{"compound": "B2 CuPd", "system": "Zr on the Pd site, 1 in 16", "method": "r2SCAN+SOC", "D(E) averaged from about 0.4 eV below to about 0.4 eV above EF [states/eV per atom]": 0.401}
{"compound": "Al3PtRu2", "space_group": "Cmmm", "method": "HSE06", "remark": "doubtful: it includes the strain energy of another functional's geometry", "formation energy per atom [eV/atom]": -1.1}
{"compound": "γ-Ge3N4", "space_group": "Fd-3m", "system": "Rh substituting for Ge (4-fold site), 1 in 12", "method": "r2SCAN", "a-axis length [Å]": 8.262, "mean distance between the dopant and its 4 nearest neighbours [Å]": 1.974, "relative change in mean atomic volume [%]": 1.726}
{"compound": "CuPtW", "space_group": "P4/nmm", "method": "LDA", "remark": "doubtful: it includes the strain energy of another functional's geometry", "formation energy per atom [eV/atom]": -0.2}